DFT results

Q: What does DFT (PBEsol) give for intermetallic ZrRhAu (space group I4mm)?
A: The electronic DOS in a window of about ±0.2 eV centered on the Fermi energy is 0.649 states/eV per atom, the Fermi velocity averaged over the Fermi surface is 2.962 10⁵ m/s, the C11 is 193.7 GPa, the C12 is 208.1 GPa, the C13 is 134.2 GPa and the C33 is 263.6 GPa.

Task: estimate the HSE12s+SOC result for intermetallic La2Sc(10-10) surface (space group R32) (3.6 Å thick).
Answer: electronic DOS in a window of about ±0.2 eV centered on the Fermi energy 1.871 states/eV per atom

Task: estimate the TM result for intermetallic RhAuCu2(110) surface (space group P4/mmm) (7.8 Å thick).
Answer: electronic DOS in a window of about ±0.2 eV centered on the Fermi energy 1.213 states/eV per atom

Task: estimate the TM result for Hf2Zr3N4 (hafnium zirconium nitride) (space group P-3m1).
Answer: electronic DOS in a window of about ±0.2 eV centered on the Fermi energy 0.480 states/eV per atom

Task: estimate the r2SCAN meta-GGA result for the (11-20) surface of PdNiAuIn2 (space group P3m1) (8.8 Å film).
Answer: electronic DOS in a window of about ±0.2 eV centered on the Fermi energy 0.438 states/eV per atom

Q: What does r2SCAN meta-GGA give for ZrNi5B2 (zirconium nickel boride) (space group Immm)?
A: The electronic DOS in a window of about ±0.2 eV centered on the Fermi energy is 0.411 states/eV per atom.

Q: What does HSE06 hybrid DFT give for ScPd2Ga (space group Fm-3m)?
A: The electronic DOS in a window of about ±0.2 eV centered on the Fermi energy is 0.386 states/eV per atom and the Fermi velocity averaged over the Fermi surface is 8.001 10⁵ m/s.

Task: estimate the r2SCAN meta-GGA result for intermetallic Co2Cu2Al (space group R-3m).
Answer: electronic DOS in a window of about ±0.2 eV centered on the Fermi energy 0.674 states/eV per atom, G_Hill 84.65 GPa, isotropic Young's modulus in the Voigt–Reuss–Hill (VRH) scheme 220.6 GPa, C11 333.1 GPa, C12 114.7 GPa and C13 103.0 GPa

Q: What does HSEsol give for a (100) film of intermetallic CaPdAuGa2 (film thickness ~8 Å, plane indexed on the ordered lattice, Ag replacing the outermost Au atoms)?
A: The electronic DOS in a window of about ±0.2 eV centered on the Fermi energy is 0.506 states/eV per atom.

Task: estimate the HSE12s result for a (100) film of intermetallic Ti2In5 (thickness ≈ 10 Å, Cd substituted for the outermost In) (remark: doubtful).
Answer: electronic DOS in a window of about ±0.2 eV centered on the Fermi energy 0.418 states/eV per atom

Task: estimate the HSE06 hybrid DFT result for a (10-10) film of Ni6Zn2Ge (about 12 Å thick (on the ordered crystal's own axes), with Au for the outermost Ni).
Answer: electronic DOS in a window of about ±0.2 eV centered on the Fermi energy 0.427 states/eV per atom

Task: estimate the HSE06 hybrid DFT result for ordered PdIn0.75Al0.25(110) surface (space group P4/mmm) (11.1 Å thick).
Answer: electronic DOS in a window of about ±0.2 eV centered on the Fermi energy 0.295 states/eV per atom

Q: What does DFT (PBEsol) give for intermetallic Nb4VGa3(101) surface (space group I4/mcm) (4.4 Å thick)?
A: The electronic DOS in a window of about ±0.2 eV centered on the Fermi energy is 0.788 states/eV per atom.

Q: What does r2SCAN meta-GGA give for a (11-20)-oriented surface of Y3Se2 (yttrium selenide) (space group R-3m) (7.8 Å thick)?
A: The electronic DOS in a window of about ±0.2 eV centered on the Fermi energy is 0.850 states/eV per atom.

Q: What does r²SCAN+SOC give for the (001) surface of V2WSi6 (space group C222) (12.7 Å film)?
A: The electronic DOS in a window of about ±0.2 eV centered on the Fermi energy is 0.477 states/eV per atom, the largest on-site spin moment is 1.417 Bohr magnetons and the highest atom-resolved orbital moment m_L in absolute value is 0.021 Bohr magnetons.

Task: estimate the r²SCAN+D3(BJ) result for a sheet of Hf3Se2 (hafnium selenide) (space group I4/mmm) (number of layers: 3).
Answer: electronic DOS in a window of about ±0.2 eV centered on the Fermi energy 0.290 states/eV per atom

Task: estimate the TASK result for intermetallic Nb4Mo(100) surface (space group I4/m) (10.9 Å thick).
Answer: electronic DOS in a window of about ±0.2 eV centered on the Fermi energy 0.962 states/eV per atom

Task: estimate the DFT (PBEsol) result for a (11-20)-oriented surface of Sc2SnN (scandium tin nitride) (space group P63/mmc) (6.5 Å thick).
Answer: electronic DOS in a window of about ±0.2 eV centered on the Fermi energy 0.753 states/eV per atom

Task: estimate the r2SCAN meta-GGA result for Ta2Co3Au2 (space group R-3m) (remark: doubtful: a missing or small moment may come from starting with too little spin, or none).
Answer: electronic DOS in a window of about ±0.2 eV centered on the Fermi energy 0.687 states/eV per atom

Q: What does r2SCAN meta-GGA give for intermetallic Fe2Rh3Cu(10-10) surface (space group P-3m1) (10.8 Å thick)?
A: The electronic DOS in a window of about ±0.2 eV centered on the Fermi energy is 0.529 states/eV per atom, the spin polarisation near the Fermi level is -49.52 % and the largest on-site spin moment is 3.492 Bohr magnetons.

Q: What does TASK give for intermetallic BaLa4 (space group I4/mmm)?
A: The electronic DOS in a window of about ±0.2 eV centered on the Fermi energy is 1.289 states/eV per atom.

Task: estimate the r²SCAN+D3(BJ) result for Ta4CN(010) surface (space group C2/m) (4.6 Å thick).
Answer: electronic DOS in a window of about ±0.2 eV centered on the Fermi energy 0.613 states/eV per atom

Task: estimate the r2SCAN meta-GGA result for the (001) surface of Ti5Ni6Al (space group Immm) (17.9 Å film).
Answer: electronic DOS in a window of about ±0.2 eV centered on the Fermi energy 1.056 states/eV per atom

Task: estimate the r2SCAN meta-GGA result for a (100)-oriented surface of Ni6SnTe2 (nickel tin telluride) (space group I4mm) (3.7 Å thick).
Answer: electronic DOS in a window of about ±0.2 eV centered on the Fermi energy 1.126 states/eV per atom